DFT results

IrMnNiV in Pmmm, neutral Mn on the Ir site, 32 atoms/cell by N12 (remark: doubtful) => density of states within about 0.4 eV of the Fermi energy 1.012 states/eV per atom, spin polarization P close to the Fermi level -13.26 %, net spin magnetisation per cell 15.57 Bohr magnetons, max. atomic spin moment ms 2.335 Bohr magnetons
stibnite S3Sb2 in Pnma, Mn at the Sb position (5-fold site), 1 out of 16 by r²SCAN+D3(BJ) => lattice parameter along the a axis 11.51 Å, b 3.801 Å, unit-cell parameter c 11.18 Å, avg. dopant–NN distance (5 neighbors) 2.410 Å, ΔV/V (per-atom volumes) -0.541 %
Ta3Nb2N5 in P-6m2, C substituting for N (next to 6 Nb), 6.67% C by HSE06 hybrid DFT => density of states within about 0.4 eV of the Fermi energy 0.161 states/eV per atom
AlAs3In4NSb in Cm by DFT (PBEsol) => formation energy per atom -0.08 eV/atom
Al3In2P3Sb2 in R3m, (11-20) face, 8.3 Å thick layer by r2SCAN meta-GGA => surface energy σ 0.52 J m-2
As2GaPd7 in I4/mmm by MACE-MPA-0 (machine-learned potential) => formation energy per atom -0.43 eV/atom
Ir in C2/m, neutral lattice vacancy (site 2 of 2), 27 atoms/cell by r2SCAN meta-GGA => average outward relaxation of the first-neighbor shell around the defect -0.030 Å, displacement d_max of the most displaced host atom 0.053 Å
Al5CuIrNi3 in P4mm, (1 1 0) face, 6.2 Å thick layer by HISS (remark: doubtful: it includes the strain energy of another functional's geometry) => surface energy σ 1.84 J m-2
CrW3 in Fm-3m by SevenNet-l3i5 (machine-learned potential) => longitudinal wave speed cL in a polycrystal 4.875 km/s, isotropic aggregate VS 1.938 km/s, ΘD (elastic) 265.1 K
AsHf2Mg2Sb in Cmcm by HSE06 hybrid DFT => formation energy per atom -0.54 eV/atom
FGaS, atomically thin sheet by r2SCAN meta-GGA (remark: doubtful) => ionization energy 7.40 eV
S4Sb6Te5 in Cm, atomically thin sheet, 1L nanosheet by rVV10 => effective mass of electrons 0.13 m0
YZr2Ga in Cmcm, (001) surface, 8.3 Å film by HISS => density of states within about 0.2 eV of the Fermi energy 0.650 states/eV per atom
AuBaSn in P6_3/mmc, (11-20) face, 7.0 Å thick layer by rev-vdW-DF2 (remark: doubtful) => density of states within about 0.2 eV of the Fermi energy 1.080 states/eV per atom
Ni5V in C2/m, (1 1 0) face, 12.5 Å thick layer by MEAM (force field) => surface energy σ 2.19 J m-2
Cd2P2Ra in I4/mmm by HSE06 hybrid DFT => formation energy per atom -0.57 eV/atom